Simulation summary

YSc$_7$In$_4$N$_{12}$ (I4mm) by GGA-PBEsol => excess enthalpy over a mechanical mixture of P4/mmm Sc$_2$InN$_3$ and P4/mmm Y$_2$InN$_3$ 13.88 meV atom⁻¹